Simulation summary

When trigonal BaO₈Re₂ (space group P3̄m1) is calculated with r²SCAN+rVV10, the cell volume per atom is 17.6 A^3/atom. We ran r²SCAN+rVV10 on TeSe2 (space group P1) and found that its C11 is 35.8 GPa, its C12 is 13.1 GPa, its C13 is 7.2 GPa, its C22 is 54.0 GPa, its C23 is 13.1 GPa and its C33 is 25.4 GPa.